According to r²SCAN+rVV10, an O atom (bonded to C, and to Ru of the surface; one of 3 alike) of intact adsorbed tricarbonyl(1,3-cyclohexadiene)ruthenium on Ru(0001) (clean surface) (0.99 nm⁻² coverage) (remark: at best metastable, as a reacted form is lower) has a bond length d(O-C) of 1.25 Å, an O(adsorbate)-Ru(surface) bond distance of 2.14 Å and a height z (z = 0 at the top heavy atom of the adsorbate-free surface) of 2.1 Å.
According to r²SCAN+rVV10, an O atom (bonded to C, and to W of the surface) of intact adsorbed tricarbonyl(2,3-dimethylbutadiene)ruthenium on bare W(110) (coverage 0.88 per nm²) (remark: at best metastable, as a reacted form is lower) has a bond length d(O-C) of 1.28 Å, an O(adsorbate)-W(surface) bond distance of 2.14 Å and a height z (z = 0 at the top heavy atom of the adsorbate-free surface) of 2.2 Å.
At the r²SCAN+rVV10 level, an O atom (bonded to C, and to Al of the surface) of intact adsorbed acetic acid on amorphous Al$_{2}$O$_{3}$ surface with OH at an areal density of 7.2 nm⁻² (0.90 nm⁻² coverage) (remark: one small patch, and a learned potential made the glass; the surface is metastable, as it has a lower form) shows a bond length d(O-C) of 1.25 Å, an O(adsorbate)-Al(surface) bond distance of 1.90 Å and a height z (z = 0 at the top heavy atom of the adsorbate-free surface) of 0.0 Å.
According to r²SCAN+rVV10, an O atom (in C9H23Al2O2; bonded to C and 2 Al; one of 2 alike) of the adsorbed product of the step O-SiMe3* + [AlMe2(OiPr)]2 → O-Al2Me3(OiPr)2* + SiMe4 (earlier: SiMe3(NMe2) binds at O-H and loses NMe2 as HNMe2) on (101) surface of α-cristobalite SiO$_{2}$ with a single-silanol density of 4.9 nm⁻² (0.61 nm⁻² coverage) (remark: the product may have lower forms) has a bond length d(O-C) of 1.45 Å, a shortest O–Al bond length of 1.82 Å, an O-Al bond length (max) of 1.86 Å and a height z (z = 0 at the top heavy atom of the adsorbate-free surface) of 2.1 Å.
According to r²SCAN+rVV10, an O atom (bonded to C, and to 2 Mo of the surface; one of 2 alike) of intact adsorbed tricarbonyl(2,3-dimethylbutadiene)ruthenium on Mo(110) (clean surface) (0.89 nm⁻² coverage) (remark: at best metastable, as a reacted form is lower) has a bond length d(O-C) of 1.34 Å, a shortest adsorbate–surface O–Mo distance of 2.15 Å, a longest adsorbate–surface O–Mo bond of 2.29 Å and a height z (z = 0 at the top heavy atom of the adsorbate-free surface) of 1.8 Å.
According to r²SCAN+rVV10, an O atom (bonded to C; one of 4 alike) of intact adsorbed W(CO)6 on Ir(111) (clean surface) (0.98 nm⁻² coverage) (remark: at best metastable, as a reacted form is lower) has a bond length d(O-C) of 1.14 Å and a height z (z = 0 at the top heavy atom of the adsorbate-free surface) of 3.4 Å.
According to r²SCAN+rVV10, an O atom (in C2H5O; bonded to C, and to Si of the surface) of reacted MeCHO (turned into C2H5O (with H from the slab, on Si)) on Si(100)-(2×1), with one H on each dimer atom (coverage 0.85 per nm²) (remark: other products may be lower) has a bond length d(O-C) of 1.43 Å, an O(adsorbate)-Si(surface) bond distance of 1.65 Å and a height z (z = 0 at the top heavy atom of the adsorbate-free surface) of 1.6 Å.
At the r²SCAN+rVV10 level, an O atom (bonded to C; one of 5 alike) of intact adsorbed Mo(CO)6 on fluorinated monoclinic HfO2(-111), with 18.3 F per nm² (coverage 0.76 per nm²) (remark: the surface is metastable, as it has a lower form; a bond of the surface opens) shows a bond length d(O-C) of 1.14 Å and a height z (z = 0 at the top heavy atom of the adsorbate-free surface) of 4.4 Å.
At the r²SCAN+rVV10 level, an O atom (bonded to C and Al; accepting 2 H bonds from N) of intact adsorbed AlMe2(OiPr) on Si$_{3}$N$_{4}$ (amorphous, 4.3 NH$_{2}$ + 4.3 NH per nm²) (0.86 nm⁻² coverage) (remark: one small patch, and a learned potential made the glass; the surface is metastable, as it has a lower form) shows a bond length d(O-C) of 1.42 Å, a bond length d(O-Al) of 1.77 Å, a shortest H···acceptor distance among hydrogen bonds accepted from N of 2.04 Å and a height z (z = 0 at the top heavy atom of the adsorbate-free surface) of 0.6 Å.